First-principles data

compound & space group & system & functional & remark & result \\
\hline
amorphous Si3N4 with 4.3 F and 4.3 NH per nm² & - & etch step F2(g) → F (on a further H) + F (on a further Si), with the surface's N-Si and Si-N and N-H and Si-N parted, which frees HF, with the surface's N-Si, N-Si and N-N formed (the first reaction of F2 near the Si-N back bond (to *NH) of (*N)2(*NH)SiF), at a site with one Si that starts bonded to F at 1.59, N at 1.69, N at 1.80 and N at 1.84 Å, 1.16 nm² cell & r²SCAN+rVV10 & not checked against measurements; its edge-sharing tetrahedra may be unusually reactive; one patch of a glass that a learned potential made; one site of one small amorphous model; other bonds change too; the surface is metastable, as it has a lower form & energy of reaction (infinitely separated reactants to product) -3.76 eV \\
titanium aluminum nitride (Ti$_{2}$AlN) & P6$_{3}$/mmc & Mg$_{\mathrm{i}}$ center & RPBE on r²SCAN geometries & not checked against measurements; it pushes an atom of Al off its site & E$_{sol}$(Mg) vs. bulk Mg 3.16 eV \\
ordered Hf$_{0.5}$Zr$_{0.5}$O$_{2}$ & Pc & Y$_{\mathrm{Zr}}$–Ga$_{\mathrm{Hf}}$ pair, polar orthorhombic phase, Hf and Zr in alternate (001) planes, charge -1, spin 1/2, about C1 symmetry, nucleus: O with 2 Hf at 2.03 to 2.23 Å and 1 Zr at 2.18 Å, 2.51 Å from the atom with the most spin & DD-PBE0 on HSE06 geometries & this charge is never the stable one; the sign means little, as η is near 1 & ¹⁷O quadrupolar coupling constant C$_{Q}$ 1.93 MHz \\
Si dangling bond with N_3 back-bonding and an added H, near the Si$_{3}$N$_{4}$/Al$_{0.25}$Ga$_{0.75}$N interface on the polar faces & - & 1.0 Å into amorphous Si$_{3}$N$_{4}$ from interface 2 (N face, (000-1), of Al$_{0.25}$Ga$_{0.75}$N) & HSE06 & one site in one model; a lower structure may be missing; not checked against measurements & H binding energy (positive if bound) relative to interstitial H 5.7 Å into amorphous Si$_{3}$N$_{4}$, Fermi level at mid-gap of Al$_{0.25}$Ga$_{0.75}$N -0.16 eV \\